Simulation summary

Ba4Hg2AsP3 (Cm) by HSE06 → formation energy referenced to the Cmc21 phases of Ba2HgAs2 and Ba2HgP2 -2.063 meV per atom